According to AM05, an Au substitutional on Pd (AuPd) in LiPd2Sn in Fm-3m, #225 (1/16 substitution) has a near-Fermi-level density of states (DOS, window half-width ≈ 0.4 eV) of 0.392 states/eV per atom. At the LDA level, a sheet of SnSb2Te4 in R-3m (1 layer) shows an electron affinity χ of 4.54 eV. At the PBE level, a film, in (100) orientation, of IrTe2 (around 10 Å in thickness) shows a near-Fermi-level density of states (DOS, window half-width ≈ 0.2 eV) of 0.521 states/eV per atom. At the PBE level, Al6N4AsP in Cm, #8 shows a longitudinal wave speed c_L in a polycrystal of 8.428 km s⁻¹, a polycrystalline shear wave velocity of 4.795 km s⁻¹ and a Debye temperature derived from elastic moduli of 665.4 K. At the PBEsol level, a (100) film of Ga2O3 (about 12 Å thick, with Al for the outermost Ga) shows an ionisation energy of 6.78 eV. According to PET-OMAD-S (machine-learned potential), a neutral N vacancy (next to 6 In) in ScIn3N4 in Pm-3m (32-atom cell, from the pure elements) has a defect formation enthalpy ΔH_f of 1.28 eV. At the r2SCAN+D3(BJ) level, a neutral Si-site vacancy (VSi) in Li2Si in R-3m, #166 (cell size N_atoms = 24) shows a near-Fermi-level density of states (DOS, window half-width ≈ 0.4 eV) of 0.252 states/eV per atom. According to PBE, a (110) slab of LiCa2Mg in Fm-3m, #225 (t_film = 5.6 Å) has a work function of 2.84 eV. At the r2SCAN level, a Se substitutional on Cl (SeCl) in a sheet of CdCl2 (1/24 substitution) shows an energy of substitution of 2.68 eV. At the PBE level, a (11-20) slab of PdAu in R-3m, #166 (t_film = 8.4 Å) shows a work function of 5.05 eV. According to PBEsol, a neutral Sb-site vacancy (VSb) in rock salt YSb (cell size N_atoms = 32) has a near-Fermi-level density of states (DOS, window half-width ≈ 0.4 eV) of 0.271 states/eV per atom. According to PET-OMat-S+D3(BJ) (machine-learned potential), HfSSe in P3m1, #156 has an average volume per atom of 22.9 Å3/atom. At the PBEsol level, Ag substituting for Rh in Rh in Fm-3m (1 in 27) shows an energy of substitution of 1.21 eV. At the PBE level, a neutral H interstitial (H_i) in Ge7Si in R3m, #160 (Si-rich case, periodic cell with 32 atoms) (remark: doubtful) shows a defect formation enthalpy ΔH_f of 1.25 eV. According to PBE, Hf3Zr2C5 in R-3m, #166 has a near-Fermi-level density of states (DOS, window half-width ≈ 0.4 eV) of 0.153 states/eV per atom. According to r2SCANh, Zn4SeS3 in P-43m has a calculated energy band gap of 3.14 eV.